Simulation summary

AlN:Er (41.7 cat%), layered hexagonal structure with the layers fixed flat, fully relaxed, single Al28Er20N48 SQS / r2SCAN+rVV10 / effective CN of Al 4.0 / d_mean(Al), bond length 1.970 Å / effective CN of Er 4.7 / d_mean(Er), bond length 2.245 Å / effective CN of N 3.8 / d_mean(N), bond length 2.044 Å
rock salt Al0.83Sc0.17N with Y on 16.7% of the cation sites, stress-free, one quasi-random Al32Sc8Y8N48 cell / r2SCAN+rVV10 / effective CN of Al 5.5 / d_mean(Al), bond length 2.067 Å / effective CN of Sc 5.8 / d_mean(Sc), bond length 2.192 Å / effective CN of Y 5.8 / d_mean(Y), bond length 2.287 Å
P21/c monoclinic HfO2 with cation-site Al (3.12%) and anion-site F (1.56%), fully relaxed, single Hf31AlO63F SQS / r2SCAN+rVV10 / effective CN of Al 5.3 / d_mean(Al), bond length 1.930 Å / effective CN of Hf 6.7 / d_mean(Hf), bond length 2.123 Å / effective CN of O 3.4 / d_mean(O), bond length 2.117 Å
Zn-Ti co-doped wurtzite AlN with 8.33% Zn and 8.33% Ti on the cation sites, (0001) film, in-plane biaxial strain +3%, a single quasi-random Al40Zn4Ti4N48 configuration / r2SCAN+rVV10 / effective CN of Al 4.0 / d_mean(Al), bond length 1.915 Å / effective CN of Zn 4.0 / d_mean(Zn), bond length 2.061 Å / effective CN of Ti 4.0 / d_mean(Ti), bond length 1.947 Å
Mg-Hf co-doped wurtzite AlN with 8.33% Mg and 8.33% Hf on the cation sites, (0001) film, in-plane biaxial strain -1%, a single quasi-random Al40Mg4Hf4N48 configuration / r2SCAN+rVV10 / effective CN of Al 4.0 / d_mean(Al), bond length 1.887 Å / effective CN of Mg 4.0 / d_mean(Mg), bond length 2.041 Å / effective CN of Hf 4.0 / d_mean(Hf), bond length 2.029 Å
wurtzite AlN containing 50 at.% chromium relative to total cations, fully relaxed, single Al24Cr24N48 SQS / r2SCAN+rVV10 (remark: an electronic state is unsure) / effective CN of Al 4.0 / d_mean(Al), bond length 1.886 Å / effective CN of Cr 4.1 / d_mean(Cr), bond length 1.973 Å / effective CN of N 4.0 / d_mean(N), bond length 1.923 Å
Mg/Zr co-doped rocksalt AlN with 4.17% Mg and 4.17% Zr on the cation sites, fully relaxed, single Al44Mg2Zr2N48 SQS / r2SCAN+rVV10 / effective CN of Al 5.9 / d_mean(Al), bond length 2.028 Å / effective CN of Zr 6.0 / d_mean(Zr), bond length 2.134 Å / effective CN of Mg 6.0 / d_mean(Mg), bond length 2.122 Å
Ca-Ti co-doped wurtzite AlN with 16.7% Ca and 16.7% Ti on the cation sites, (0001) film, in-plane biaxial strain +3%, a single quasi-random Al32Ca8Ti8N48 configuration / r2SCAN+rVV10 / effective CN of Al 3.8 / d_mean(Al), bond length 1.925 Å / effective CN of Ca 4.3 / d_mean(Ca), bond length 2.310 Å / effective CN of Ti 3.8 / d_mean(Ti), bond length 1.943 Å
zinc blende AlN with Ca on 8.33% of the cation sites and Ge on 8.33% of the cation sites, stress-free, one quasi-random Al40Ca4Ge4N48 cell / r2SCAN+rVV10 / effective CN of Al 3.9 / d_mean(Al), bond length 1.896 Å / effective CN of Ge 3.9 / d_mean(Ge), bond length 1.884 Å / effective CN of Ca 4.0 / d_mean(Ca), bond length 2.228 Å
Ca-Ti co-doped h-BN-like AlN (4.17% Ca, 4.17% Ti of cation sites), constrained to be planar, fully relaxed, single Al44Ca2Ti2N48 SQS / r2SCAN+rVV10 / effective CN of Al 4.6 / d_mean(Al), bond length 1.952 Å / effective CN of Ca 5.0 / d_mean(Ca), bond length 2.199 Å / effective CN of Ti 4.8 / d_mean(Ti), bond length 1.990 Å
zb-AlN:Zr with Zr on 6.25% of cation sites and compensating cation vacancies on 2.08%, fully relaxed, single Al44Zr3N48 SQS / r2SCAN+rVV10 / effective CN of Al 4.0 / d_mean(Al), bond length 1.894 Å / effective CN of Zr 3.9 / d_mean(Zr), bond length 2.047 Å / effective CN of N 3.9 / d_mean(N), bond length 1.900 Å
Sr-Ti co-doped wurtzite AlN with 25% Sr and 25% Ti on the cation sites, fully relaxed, single Al24Sr12Ti12N48 SQS / r2SCAN+rVV10 / effective CN of Al 3.8 / d_mean(Al), bond length 1.913 Å / effective CN of Sr 4.4 / d_mean(Sr), bond length 2.472 Å / effective CN of Ti 3.6 / d_mean(Ti), bond length 1.917 Å
vacancy-compensated Zn-doped zinc-blende Al0.75Sc0.25N (12.5% of cation sites substituted, 4.17% of N sites vacant), fully relaxed, single Al30Sc12Zn6N46 SQS / r2SCAN+rVV10 / effective CN of Al 3.9 / d_mean(Al), bond length 1.900 Å / effective CN of Sc 3.9 / d_mean(Sc), bond length 2.067 Å / effective CN of Zn 3.2 / d_mean(Zn), bond length 1.960 Å
polar orthorhombic (Pca21) Hf0.5Zr0.5O2 with Al on 6.25% of the cation sites, Si on 3.12% of the cation sites and compensating vacancies on 1.56% of the O sites, stress-free, one quasi-random Zr15Hf14Al2SiO63 cell / r2SCAN+rVV10 (remark: the polar phase is strongly distorted) / effective CN of Al 5.0 / d_mean(Al), bond length 1.890 Å / effective CN of Hf 6.4 / d_mean(Hf), bond length 2.117 Å / effective CN of Zr 6.4 / d_mean(Zr), bond length 2.133 Å
Al-doped m-Hf0.5Zr0.5O2 (P21/c), 6.25 cat% Al, with 1.56% compensating O vacancies, on a (001) polar-phase template at -2% epitaxial strain, in its own energetically favored orientation, one Hf15Zr15Al2O63 quasirandom configuration / r2SCAN+rVV10 / effective CN of Al 5.2 / d_mean(Al), bond length 1.922 Å / effective CN of Hf 6.6 / d_mean(Hf), bond length 2.108 Å / effective CN of Zr 6.5 / d_mean(Zr), bond length 2.113 Å
B1-phase Al0.67Sc0.33N with Lu occupying 4.17% of cation sites, fully relaxed, single Al30Sc16Lu2N48 SQS / r2SCAN+rVV10 / effective CN of Al 5.8 / d_mean(Al), bond length 2.080 Å / effective CN of Sc 5.9 / d_mean(Sc), bond length 2.170 Å / effective CN of Lu 5.9 / d_mean(Lu), bond length 2.206 Å
B1-phase Al0.67Sc0.33N with Y occupying 8.33% of cation sites, fully relaxed, single Al28Sc16Y4N48 SQS / r2SCAN+rVV10 / effective CN of Al 5.7 / d_mean(Al), bond length 2.086 Å / effective CN of Sc 5.8 / d_mean(Sc), bond length 2.183 Å / effective CN of Y 5.9 / d_mean(Y), bond length 2.266 Å
wurtzite Al0.67Sc0.33N with Zn on 4.17% of the cation sites and O on 4.17% of the anion sites, stress-free, one quasi-random Al30Sc16Zn2N46O2 cell / r2SCAN+rVV10 / effective CN of Al 4.0 / d_mean(Al), bond length 1.904 Å / effective CN of Sc 4.0 / d_mean(Sc), bond length 2.073 Å / effective CN of Zn 3.9 / d_mean(Zn), bond length 2.043 Å
Al0.75Sc0.25N:B (8.33 cat%), layered hexagonal structure with the layers fixed flat, in-plane lattice fixed to that of wurtzite (0001) at +3% biaxial strain, one Al32Sc12B4N48 special quasirandom structure / r2SCAN+rVV10 / effective CN of Al 4.1 / d_mean(Al), bond length 1.933 Å / effective CN of B 2.9 / d_mean(B), bond length 1.550 Å / effective CN of Sc 4.6 / d_mean(Sc), bond length 2.101 Å
indium-doped bulk AlN in the graphite-like hexagonal phase (sheets held planar, 25% total doping on a cation basis, alternating doped and undoped sheets), supercell of Al36In12N48, σij = 0 for all components / r2SCAN+rVV10 / effective CN of Al 4.3 / d_mean(Al), bond length 1.979 Å / effective CN of In 4.6 / d_mean(In), bond length 2.107 Å / effective CN of N 4.3 / d_mean(N), bond length 2.003 Å
Sr-Si co-doped wurtzite AlN with 4.17% Sr and 4.17% Si on the cation sites, fully relaxed, single Al44Sr2Si2N48 SQS / r2SCAN+rVV10 / effective CN of Al 4.0 / d_mean(Al), bond length 1.895 Å / effective CN of Sr 4.0 / d_mean(Sr), bond length 2.334 Å / effective CN of Si 4.0 / d_mean(Si), bond length 1.776 Å
non-polar orthorhombic (Pbcn) HfO2 with Al on 6.25% of the cation sites, Si on 3.12% of the cation sites and compensating vacancies on 1.56% of the O sites, stress-free, one quasi-random Hf29Al2SiO63 cell / r2SCAN+rVV10 / effective CN of Al 5.4 / d_mean(Al), bond length 1.898 Å / effective CN of Hf 5.7 / d_mean(Hf), bond length 2.077 Å / effective CN of Si 5.8 / d_mean(Si), bond length 1.819 Å
wurtzite Al0.67Sc0.33N:Zn (18.8% of cation sites) with compensating N vacancies (6.25% of N sites), fully relaxed, single Al23Sc16Zn9N45 SQS / r2SCAN+rVV10 / effective CN of Al 3.9 / d_mean(Al), bond length 1.897 Å / effective CN of Sc 4.0 / d_mean(Sc), bond length 2.096 Å / effective CN of Zn 3.1 / d_mean(Zn), bond length 1.972 Å
rock salt Al0.75Sc0.25N with compensating vacancies on 4.17% of the cation sites and compensating vacancies on 4.17% of the N sites, fully relaxed, single Al34Sc12N46 SQS / r2SCAN+rVV10 / effective CN of Al 5.5 / d_mean(Al), bond length 2.033 Å / effective CN of Sc 5.7 / d_mean(Sc), bond length 2.155 Å / effective CN of N 5.4 / d_mean(N), bond length 2.058 Å